DFT results

At the r²SCAN+rVV10 level, monoclinic Ni2GaSnAl (P2/m, no. 10) (1/1 superlattice) shows an enthalpy of formation of -0.38 eV/atom.
According to sX-LDA, tetragonal InVO4 (I4_1/a, no. 88) has a calculated bandgap of 3.10 eV.